DFT results

r2SCAN predicts that vacancy-mediated migration of cadmium in hexagonal Ti2AlC (space group P63/mmc) (substituting for Al, as a complex with a vacant Al site) has a local magnetic moment on Cd in the transition state of 0 μ_B, a relaxation volume at the saddle point of 6.3 Å³, a d_min(Cd-Ti) at the TS of 2.91 Å and a d_min(Cd-Al) at the TS of 3.00 Å.